DFT results

| Crystal | Space group | Case | Theory | net spin moment [Bohr magnetons per atom] |
|---|---|---|---|---|
| MnCo | #187 | (11-20) face, slab thickness = 4.9 Å | DFT (r2SCAN) | 2.7 |